Relaxed structures from a DFT study of an adlayer of dmap on Ni/Si-terminated NiSi(010) (axes b < a < c)

They can include metastable forms and reference structures, such as a clean host or a free molecule. Learned potentials proposed many of the starting structures, and made any amorphous part.

A slab (C35H84N7Ni60O7Si60), relaxed in rev-vdW-DF2 with the first 48 atoms held:
253
Lattice="15.2252 0 0 -4.7476 11.3801 0 0 0 27.5" pbc="T T F"
Ni 6.304 1.151 6
Ni 13.917 1.151 6
Ni 0.941 2.584 6
Ni 8.554 2.584 6
Si 3.21 2.788 6
Si 10.822 2.788 6
Si -1.292 3.429 6
Si 6.32 3.429 6
Ni 2.184 4.944 6
Ni 9.797 4.944 6
Ni 4.434 6.378 6
Ni 12.046 6.378 6
Si -0.91 6.582 6
Si 6.702 6.582 6
Si 2.2 7.222 6
Si 9.813 7.222 6
Ni -1.936 8.738 6
Ni 5.677 8.738 6
Ni 0.314 10.171 6
Ni 7.926 10.171 6
Si 2.582 10.375 6
Si 10.195 10.375 6
Si -1.92 11.015 6
Si 5.693 11.015 6
Si 4.785 0.365 7.682
Si 12.397 0.365 7.682
Si 0.283 1.005 7.682
Si 7.895 1.005 7.682
Ni 2.552 1.209 7.682
Ni 10.164 1.209 7.682
Ni 4.801 2.643 7.682
Ni 12.414 2.643 7.682
Si 0.665 4.158 7.682
Si 8.277 4.158 7.682
Si 3.775 4.798 7.682
Si 11.388 4.798 7.682
Ni -1.569 5.003 7.682
Ni 6.044 5.003 7.682
Ni 0.681 6.436 7.682
Ni 8.294 6.436 7.682
Si 4.157 7.952 7.682
Si 11.77 7.952 7.682
Si -0.345 8.592 7.682
Si 7.268 8.592 7.682
Ni 1.924 8.796 7.682
Ni 9.537 8.796 7.682
Ni -3.439 10.229 7.682
Ni 4.174 10.229 7.682
Ni 8.617 2.554 9.347
Si 3.141 2.772 9.295
Si 6.373 3.373 9.286
Si 6.675 6.623 9.3
Si 9.82 7.168 9.301
Si 10.155 10.411 9.303
Si -1.895 10.986 9.308
Ni 6.328 1.109 9.388
Ni 13.877 1.193 9.352
Ni 0.886 2.598 9.379
Si 10.899 2.713 9.446
Ni 9.843 4.901 9.386
Ni 2.126 4.952 9.377
Ni 12.066 6.342 9.388
Ni 4.401 6.397 9.352
Si -0.891 6.498 9.435
Si 2.109 7.233 9.407
Ni -1.93 8.705 9.359
Ni 5.652 8.783 9.363
Ni 0.335 10.126 9.364
Ni 7.893 10.204 9.371
Si 2.611 10.342 9.398
Si 5.653 11.076 9.432
Si -1.378 3.484 9.469
Si 4.706 0.346 10.942
Si 0.291 0.953 10.948
Ni 4.788 2.603 10.901
Si 8.27 4.188 10.927
Si 3.848 4.685 10.851
Ni 6.082 4.996 10.899
Si 11.684 8.006 10.915
Si 4.039 8.072 10.924
Si 7.31 8.546 10.937
Ni 9.53 8.797 10.921
Ni -3.446 10.271 10.934
Si 7.992 0.985 11.023
Ni 2.583 1.151 11.013
Si 0.577 4.192 11.031
Si 11.484 4.734 11.043
Ni 8.268 6.444 10.996
Si -0.352 8.528 11.025
Si 12.385 0.425 11.05
Ni 1.889 8.808 11.154
Ni 4.164 10.304 11.183
Ni 10.244 1.202 11.285
Ni 12.433 2.676 11.285
Ni 0.589 6.46 11.26
Ni -1.516 4.947 11.44
Ni 4.388 6.336 12.198
Ni 2.248 4.88 12.335
Ni 5.657 8.657 12.327
Ni 6.242 1.108 12.353
Ni 1.012 2.505 12.357
Si 6.408 3.33 12.368
Ni 9.775 4.918 12.415
Ni 11.922 6.435 12.442
Ni -2.067 8.757 12.394
Ni 7.912 10.116 12.418
Ni 13.969 1.046 12.535
Ni 8.51 2.623 12.473
Si 3.217 2.835 12.534
Si 6.594 6.593 12.546
Si 9.781 7.197 12.532
Ni 0.164 10.162 12.455
Si 10.174 10.386 12.542
Si 2.324 7.136 12.66
Si 2.43 10.445 12.74
Si -1.962 10.973 12.712
Si 10.726 2.892 12.899
Si -1.106 6.774 12.919
Si 5.774 10.841 12.892
Si -0.999 3.229 13.036
H 5.153 1.148 14.209
O 6.757 6.471 14.22
O 2.415 0.099 14.315
H 4.516 4.67 14.285
H 7.487 8.519 14.43
O 2.76 10.101 14.385
H 8.843 1.905 14.535
O 11.135 2.506 14.487
N 3.759 2.686 14.521
H 9.6 5.487 14.484
H 4.56 6.704 14.467
O -0.603 6.954 14.545
N 9.367 7.546 14.527
O 5.367 11.093 14.505
H 2.794 5.291 14.607
H 4.35 8.465 14.625
H 10.971 8.905 14.635
H 0.748 9.688 14.566
H 5.723 3.448 14.733
O -0.643 3.5 14.714
H 11.431 7.193 14.708
H 1.945 3.729 14.838
H 7.557 4.699 14.848
N 2.572 7.328 14.804
H 8.893 9.573 14.764
C 4.692 3.781 14.902
H 11.309 5.1 14.891
H 13.792 0.94 15.035
C 4.397 1.424 14.979
C 4.026 7.491 15.007
C 8.433 8.599 14.967
H 1.855 2.003 15.066
H 1.158 5.794 15.102
C 7.56 5.771 15.134
C 9.034 6.214 15.103
C 10.693 7.925 15.052
H 0.312 0.965 15.241
C 2.483 2.874 15.242
C 2.228 5.97 15.247
C 1.674 9.679 15.198
H -0.629 10.739 15.162
C 3.471 0.239 15.271
H 7.318 2.505 15.269
H 7.822 0.783 15.39
C 8.176 1.815 15.405
H 12.813 4.388 15.393
H 6.061 9.334 15.371
H 7.774 11.192 15.386
H -2.398 6.54 15.479
C 11.768 4.499 15.684
C -1.418 6.946 15.745
C 1.854 8.257 15.696
C 5.833 10.372 15.667
C 14.598 1.233 15.752
C 11.078 3.153 15.755
H 9.114 4.051 15.793
H -2.397 8.889 15.808
H 4.94 1.666 15.906
C -0.74 2.744 15.942
H 0.865 7.835 15.862
H 4.557 4.003 15.974
H 9.445 6.187 16.126
H 4.243 7.402 16.085
H 10.639 7.963 16.147
H 8.271 8.502 16.053
H -0.688 8.928 16.137
H 6.163 0.232 16.169
H -0.601 5.084 16.186
C 7.066 11.043 16.205
H 13.477 2.929 16.333
H 2.705 3 16.309
H 2.516 5.832 16.308
C -1.597 8.355 16.347
H -4.255 10.374 16.281
H 11.63 2.483 16.438
C 9.697 3.34 16.395
H 3.934 9.68 16.361
C 1.461 10.556 16.433
C 6.961 5.93 16.527
H 11.548 0.641 16.62
N 8.912 2.138 16.623
H 11.705 5.037 16.644
H 5.925 5.567 16.55
C 2.928 0.254 16.705
H 0.901 4.021 16.691
C -0.791 5.998 16.735
H 2.393 8.251 16.664
C 4.708 10.358 16.721
H 4.306 11.374 16.734
H 2.018 0.853 16.801
H 6.958 6.986 16.824
H 0.519 10.294 16.932
N 14.576 0.557 17.033
C 0.251 3.22 17.039
H 7.532 10.439 16.995
H -2.044 10.625 17.066
H 0.156 6.368 17.15
H 2.267 10.418 17.165
C 10.381 10.625 17.171
H 7.544 5.363 17.267
H 9.597 9.845 17.307
H 3.682 0.679 17.387
H 0.871 2.384 17.384
H 9.897 3.819 17.37
H 7.188 3.037 17.542
H -1.467 5.776 17.572
C 7.988 2.286 17.74
H 5.091 7.945 17.8
H 11.303 8.163 17.789
N -1.838 8.461 17.788
H 7.496 1.323 17.947
H -0.29 3.601 17.915
H 13.191 1.845 17.989
N 4.994 10.014 18.113
H -4.177 10.562 18.054
C 13.868 1.009 18.205
H 0.209 8.727 18.212
H 6.677 8.679 18.2
C -3.032 7.887 18.364
C 5.577 8.73 18.396
H 12.212 6.776 18.459
H 13.251 0.195 18.624
H 9.9 0.654 18.641
H 8.53 2.592 18.648
C -0.71 8.384 18.701
H 14.564 1.334 19.009
C 5.493 11.053 18.993
H -0.521 7.364 19.096
H 6.601 11.082 19.058
H -3.166 8.292 19.381
H 5.435 8.483 19.462
H -0.897 9.041 19.57
H 5.114 10.887 20.018

A slab (C35H84N7Ni60O7Si60), relaxed in rev-vdW-DF2 with the first 48 atoms held:
253
Lattice="15.2252 0 0 -4.7476 11.3801 0 0 0 27.5" pbc="T T F"
Ni 6.304 1.151 6
Ni 13.917 1.151 6
Ni 0.941 2.584 6
Ni 8.554 2.584 6
Si 3.21 2.788 6
Si 10.822 2.788 6
Si -1.292 3.429 6
Si 6.32 3.429 6
Ni 2.184 4.944 6
Ni 9.797 4.944 6
Ni 4.434 6.378 6
Ni 12.046 6.378 6
Si -0.91 6.582 6
Si 6.702 6.582 6
Si 2.2 7.222 6
Si 9.813 7.222 6
Ni -1.936 8.738 6
Ni 5.677 8.738 6
Ni 0.314 10.171 6
Ni 7.926 10.171 6
Si 2.582 10.375 6
Si 10.195 10.375 6
Si -1.92 11.015 6
Si 5.693 11.015 6
Si 4.785 0.365 7.682
Si 12.397 0.365 7.682
Si 0.283 1.005 7.682
Si 7.895 1.005 7.682
Ni 2.552 1.209 7.682
Ni 10.164 1.209 7.682
Ni 4.801 2.643 7.682
Ni 12.414 2.643 7.682
Si 0.665 4.158 7.682
Si 8.277 4.158 7.682
Si 3.775 4.798 7.682
Si 11.388 4.798 7.682
Ni -1.569 5.003 7.682
Ni 6.044 5.003 7.682
Ni 0.681 6.436 7.682
Ni 8.294 6.436 7.682
Si 4.157 7.952 7.682
Si 11.77 7.952 7.682
Si -0.345 8.592 7.682
Si 7.268 8.592 7.682
Ni 1.924 8.796 7.682
Ni 9.537 8.796 7.682
Ni -3.439 10.229 7.682
Ni 4.174 10.229 7.682
Si 3.171 2.793 9.328
Si 6.347 3.418 9.344
Si 6.676 6.587 9.331
Si 9.828 7.091 9.26
Si 10.146 10.454 9.266
Si -1.873 11.004 9.313
Ni 6.348 1.131 9.391
Ni 13.866 1.183 9.364
Ni 0.908 2.603 9.375
Ni 8.593 2.563 9.379
Si 10.875 2.705 9.437
Si -1.369 3.456 9.409
Ni 9.816 4.859 9.379
Ni 2.164 4.964 9.37
Ni 12.066 6.303 9.361
Ni 4.409 6.408 9.397
Si -0.904 6.549 9.378
Si 2.167 7.237 9.37
Ni -1.923 8.719 9.351
Ni 5.627 8.77 9.374
Ni 0.352 10.15 9.355
Ni 7.864 10.202 9.357
Si 2.645 10.355 9.41
Si 5.625 11.058 9.433
Ni 9.514 8.774 10.681
Si 4.729 0.395 10.932
Si 0.339 0.918 10.918
Si 3.863 4.74 10.941
Si 11.675 7.993 10.856
Si 7.266 8.507 10.918
Ni -3.432 10.251 10.889
Ni 2.615 1.173 11.037
Ni 4.792 2.659 10.962
Si 0.598 4.239 10.989
Si 8.248 4.203 10.991
Ni 6.096 5.03 11.005
Ni 8.243 6.468 11.05
Si -0.338 8.553 11.033
Si 12.389 0.368 11.068
Si 7.983 0.99 11.052
Si 11.403 4.733 11.088
Ni 0.624 6.479 11.138
Si 4.113 8.03 11.065
Ni 1.916 8.809 11.064
Ni -1.574 4.996 11.194
Ni 10.24 1.174 11.292
Ni 12.384 2.642 11.262
Ni 4.181 10.283 11.282
Ni 1.036 2.521 12.271
Ni 6.225 1.18 12.372
Ni 2.238 4.848 12.376
Ni 4.462 6.332 12.427
Ni 11.898 6.47 12.424
Ni -2.09 8.755 12.384
Ni 8.033 9.974 12.373
Ni 14.025 0.938 12.482
Ni 8.456 2.622 12.506
Ni 9.726 5.027 12.477
Si 9.822 7.387 12.541
Ni 5.741 8.621 12.51
Ni 0.088 10.212 12.461
Si 10.246 10.173 12.538
Si -1.056 3.225 12.61
Si 6.355 3.418 12.587
Si 2.285 7.084 12.607
Si 3.247 2.81 12.718
Si 2.331 10.483 12.66
Si -2.052 11.003 12.739
Si -1.108 6.716 12.763
Si 10.653 2.924 12.87
Si 6.727 6.579 12.866
Si 5.971 10.856 12.855
O 1.731 7.715 14.058
O 2.006 0.074 14.223
O 3.64 2.456 14.341
H 12.547 4.731 14.301
O -0.689 6.587 14.396
O 11.125 2.778 14.49
O 7.338 6.311 14.451
O 6.071 11.352 14.482
H 1.114 3.096 14.632
N -0.932 3.575 14.584
H 0.77 4.851 14.57
H 3.101 5.026 14.625
H 4.139 9.192 14.745
N 2.418 10.339 14.695
H 8.854 0.251 14.822
H 7.245 1.064 14.779
H -0.523 1.511 14.782
H 0.491 9.478 14.763
H 12.958 1.971 14.899
H 5.248 3.627 14.862
H 5.215 7.644 14.901
H 8.664 10.885 14.878
H 0.554 11.285 14.893
C 0.452 3.892 14.997
H 10.75 5.165 15.046
H -1.598 9.28 14.976
C -1.913 4.59 15.078
H 9.028 4.801 15.052
H 6.631 9.457 15.077
C 7.815 0.211 15.168
C 13.981 2.245 15.173
H 3.343 7.108 15.156
C 2.515 7.827 15.22
H 9.065 8.314 15.186
C 1.022 10.34 15.187
C 4.27 3.324 15.296
C 3.175 9.204 15.275
H 12.068 7.109 15.374
H 10.389 9.465 15.427
C -1.334 5.925 15.471
C 6.627 10.477 15.49
C -2.177 11.293 15.532
H 3.528 0.452 15.564
H 9.4 2.512 15.612
C 10.318 3.129 15.637
C 3.424 4.556 15.57
C 9.971 4.614 15.586
H 5.982 5.255 15.585
C 6.558 6.188 15.673
C 8.088 10.792 15.818
C 5.65 7.37 15.872
C -1.988 9.826 15.851
H 7.029 3.16 15.956
H 12.829 4.172 15.963
C 9.595 8.898 15.958
H 1.432 1.614 16.072
H 0.486 3.928 16.1
H 3.994 5.292 16.149
C -2.436 6.75 16.126
H -2.949 9.372 16.117
H 2.545 4.281 16.169
H -0.556 5.769 16.241
H 7.793 0.213 16.267
H 12.894 0.374 16.35
H 14.082 2.311 16.272
H 6.23 8.194 16.287
H 3.351 9.444 16.334
H 1.033 10.279 16.287
H 0.615 0.084 16.434
H 1.432 6.399 16.421
C 1.589 0.612 16.489
C 1.698 7.463 16.461
H 0.768 8.043 16.534
H 11.712 1.855 16.64
C 4.472 2.631 16.647
H 9.903 5.054 16.588
H 8.382 6.734 16.63
H 4.849 7.154 16.592
H -1.997 7.606 16.643
H 10.074 8.19 16.653
H -1.281 9.682 16.684
N 8.657 9.745 16.673
H 4.892 10.011 16.75
N 5.657 1.8 16.816
C 5.826 10.565 16.784
H 3.592 2.014 16.86
C 6.843 2.634 16.907
C 11.105 2.727 16.909
C 7.515 6.112 16.884
H 12.253 6.143 16.873
H 10.334 0.23 17.021
H 7.872 5.079 17.015
H 7.728 2.029 17.144
H 11.805 3.543 17.204
H 4.477 3.43 17.429
H 2.296 7.63 17.371
H 6.413 10.127 17.602
H 6.729 3.388 17.713
N 2.069 0.802 17.863
H 1.676 2.871 17.883
H 9.649 11.181 17.927
H 4.638 0.374 17.98
C 5.531 1.011 18.035
H 8.904 3.902 18.029
H 5.156 5.552 18.017
C 9.093 10.223 17.971
N 10.327 2.347 18.091
N 6.957 6.648 18.131
H 6.426 0.383 18.171
H -2.431 10.121 18.281
H 9.749 9.48 18.444
C 1.489 1.975 18.494
H 8.766 7.574 18.636
H 8.232 10.378 18.645
H 11.742 0.886 18.651
H 0.389 1.887 18.654
C 9.64 3.47 18.71
C 5.929 5.829 18.747
C -2.738 11.047 18.776
H 5.432 1.655 18.943
H 10.348 4.278 19.014
C 11.225 1.754 19.078
C 7.997 6.946 19.1
H 6.328 4.887 19.19
H -3.749 10.888 19.203
H 11.995 2.48 19.43
H 1.958 2.132 19.478
H 8.49 6.034 19.51
H 9.107 3.125 19.608
H 5.445 6.397 19.557
H -2.049 11.227 19.619
H 7.564 7.498 19.949
H 10.646 1.421 19.952

A slab (C35H84N7Ni60O7Si60), relaxed in rev-vdW-DF2 with the first 48 atoms held:
253
Lattice="15.2252 0 0 -4.7476 11.3801 0 0 0 27.5" pbc="T T F"
Ni 6.304 1.151 6
Ni 13.917 1.151 6
Ni 0.941 2.584 6
Ni 8.554 2.584 6
Si 3.21 2.788 6
Si 10.822 2.788 6
Si -1.292 3.429 6
Si 6.32 3.429 6
Ni 2.184 4.944 6
Ni 9.797 4.944 6
Ni 4.434 6.378 6
Ni 12.046 6.378 6
Si -0.91 6.582 6
Si 6.702 6.582 6
Si 2.2 7.222 6
Si 9.813 7.222 6
Ni -1.936 8.738 6
Ni 5.677 8.738 6
Ni 0.314 10.171 6
Ni 7.926 10.171 6
Si 2.582 10.375 6
Si 10.195 10.375 6
Si -1.92 11.015 6
Si 5.693 11.015 6
Si 4.785 0.365 7.682
Si 12.397 0.365 7.682
Si 0.283 1.005 7.682
Si 7.895 1.005 7.682
Ni 2.552 1.209 7.682
Ni 10.164 1.209 7.682
Ni 4.801 2.643 7.682
Ni 12.414 2.643 7.682
Si 0.665 4.158 7.682
Si 8.277 4.158 7.682
Si 3.775 4.798 7.682
Si 11.388 4.798 7.682
Ni -1.569 5.003 7.682
Ni 6.044 5.003 7.682
Ni 0.681 6.436 7.682
Ni 8.294 6.436 7.682
Si 4.157 7.952 7.682
Si 11.77 7.952 7.682
Si -0.345 8.592 7.682
Si 7.268 8.592 7.682
Ni 1.924 8.796 7.682
Ni 9.537 8.796 7.682
Ni -3.439 10.229 7.682
Ni 4.174 10.229 7.682
Ni 8.617 2.554 9.347
Si 3.141 2.776 9.292
Si 6.374 3.373 9.284
Si 6.676 6.625 9.301
Si 9.819 7.172 9.304
Si 10.154 10.41 9.303
Si -1.895 10.983 9.306
Ni 6.328 1.109 9.388
Ni 13.877 1.195 9.352
Ni 0.886 2.601 9.377
Si 10.897 2.717 9.444
Ni 9.843 4.903 9.387
Ni 2.126 4.954 9.377
Ni 12.064 6.344 9.39
Ni 4.402 6.399 9.353
Si -0.892 6.498 9.435
Si 2.11 7.234 9.407
Ni -1.931 8.704 9.361
Ni 5.652 8.784 9.364
Ni 0.336 10.125 9.364
Ni 7.892 10.205 9.372
Si 2.612 10.341 9.398
Si 5.653 11.077 9.432
Si -1.378 3.487 9.47
Si 3.847 4.686 10.85
Si 4.705 0.347 10.939
Si 0.294 0.96 10.943
Ni 4.788 2.604 10.896
Si 8.27 4.19 10.927
Ni 6.082 4.997 10.896
Si 11.683 8.006 10.921
Si 4.041 8.072 10.926
Si 7.309 8.547 10.94
Ni 9.529 8.798 10.928
Ni -3.447 10.271 10.937
Si 12.38 0.429 11.049
Si 7.99 0.985 11.023
Ni 2.583 1.155 11.002
Si 0.576 4.194 11.03
Si 11.483 4.741 11.047
Ni 8.267 6.446 10.999
Si -0.348 8.527 11.024
Ni 1.891 8.808 11.156
Ni 4.164 10.303 11.184
Ni 10.241 1.205 11.283
Ni 12.429 2.682 11.276
Ni 0.591 6.46 11.257
Ni -1.516 4.948 11.447
Ni 4.389 6.334 12.2
Ni 2.25 4.877 12.337
Ni 5.657 8.655 12.332
Ni 6.238 1.112 12.351
Ni 1.015 2.508 12.356
Si 6.402 3.333 12.367
Ni 9.77 4.923 12.418
Ni -2.063 8.756 12.392
Ni 7.907 10.124 12.417
Ni 13.968 1.068 12.528
Ni 8.504 2.625 12.473
Si 3.221 2.832 12.533
Ni 11.918 6.438 12.453
Si 6.595 6.586 12.55
Si 9.777 7.2 12.54
Ni 0.165 10.164 12.453
Si 10.162 10.41 12.523
Si 2.325 7.134 12.661
Si 2.43 10.452 12.737
Si -1.962 10.975 12.698
Si 10.72 2.897 12.889
Si -1.105 6.773 12.913
Si 5.768 10.844 12.893
Si -0.984 3.242 13.055
H 5.16 1.144 14.246
O 6.752 6.447 14.224
O 2.404 0.111 14.293
H 4.523 4.66 14.287
H 7.429 8.493 14.418
O 2.76 10.117 14.383
H 8.858 1.879 14.544
O 11.123 2.499 14.473
N 3.757 2.679 14.524
H 9.619 5.536 14.518
H 4.561 6.719 14.481
O -0.601 6.942 14.54
N 9.344 7.589 14.519
H 10.933 8.97 14.54
O 5.364 11.1 14.507
H 2.812 5.3 14.629
H 4.342 8.48 14.618
H 0.745 9.711 14.556
H 5.724 3.434 14.739
O -0.612 3.521 14.733
H 8.802 9.607 14.692
H 1.953 3.74 14.835
N 2.568 7.337 14.798
H 11.407 7.278 14.809
C 4.695 3.771 14.905
H 7.594 4.712 14.893
C 8.38 8.624 14.935
C 4.385 1.417 14.996
H 11.285 5.124 14.964
C 4.021 7.509 15.008
C 10.651 8.033 15.047
H 13.764 0.987 15.081
H 1.843 2.015 15.059
H 1.165 5.794 15.098
C 9.038 6.263 15.122
H -0.653 10.725 15.148
H 7.353 2.569 15.242
C 2.481 2.879 15.238
C 7.571 5.789 15.154
C 1.671 9.692 15.189
C 3.451 0.229 15.261
H 0.285 0.973 15.285
H 12.814 4.368 15.312
C 2.232 5.98 15.252
H 7.77 0.83 15.412
C 8.175 1.843 15.405
H 6.051 9.346 15.388
H 7.759 11.221 15.425
H -2.387 6.473 15.452
H -2.362 8.884 15.596
C 11.091 3.135 15.745
C 11.794 4.474 15.684
C -1.431 6.931 15.726
C 1.836 8.266 15.68
C 5.818 10.385 15.677
C 14.577 1.266 15.795
H 9.151 4.077 15.816
H 0.841 7.849 15.821
H 4.9 1.66 15.94
C -0.724 2.782 15.97
H 4.558 3.996 15.977
H 8.241 8.56 16.027
H 9.442 6.262 16.149
H 4.231 7.434 16.089
H 10.554 8.203 16.125
H 6.129 0.231 16.188
C 7.042 11.058 16.232
H 2.701 3.001 16.306
H -0.488 5.145 16.252
H 2.507 5.858 16.318
C -1.689 8.338 16.281
H -0.745 8.892 16.255
H -4.32 10.394 16.339
H 11.646 2.455 16.414
H 13.5 2.997 16.362
C 9.721 3.342 16.403
H 3.917 9.684 16.357
C 1.454 10.553 16.434
C 6.961 5.965 16.54
N 8.908 2.158 16.627
H 5.936 5.569 16.569
H 9.02 0.002 16.722
C 2.888 0.218 16.683
H 11.513 0.649 16.657
H 0.939 4.036 16.72
H 11.81 4.952 16.675
H 2.355 8.25 16.659
C 4.683 10.37 16.719
H 2.047 0.907 16.81
C -0.773 6.055 16.765
H 6.923 7.028 16.81
H 0.521 10.256 16.929
H 7.504 10.451 17.023
H -2.21 10.601 16.964
N 14.542 0.602 17.082
C 0.278 3.243 17.064
H 0.12 6.515 17.211
H 2.264 10.419 17.162
C 10.323 10.659 17.228
H 7.558 5.436 17.298
H 11.477 7.043 17.324
H 3.672 0.512 17.398
H 0.886 2.396 17.406
H 9.942 3.803 17.382
H 9.526 9.893 17.368
H 7.197 3.102 17.524
H -1.461 5.794 17.58
C 7.977 2.332 17.733
N -2.175 8.415 17.666
H 5.055 7.963 17.821
H 7.459 1.381 17.936
H -0.257 3.627 17.943
H 13.168 1.919 18.012
C 12.001 7.535 18.148
N 4.957 10.035 18.116
H -4.233 10.583 18.109
C 13.826 1.071 18.241
H 6.638 8.699 18.229
C 5.537 8.752 18.414
H -0.472 9.426 18.386
H 9.861 0.678 18.631
H 8.516 2.627 18.646
H 13.188 0.272 18.658
H 11.258 8.1 18.742
C -1.212 8.686 18.714
H 12.395 6.731 18.806
C 5.445 11.079 18.996
H 14.516 1.389 19.053
H -0.666 7.781 19.065
H 6.552 11.105 19.079
H 5.384 8.514 19.481
H -1.736 9.108 19.589
H 5.049 10.923 20.016
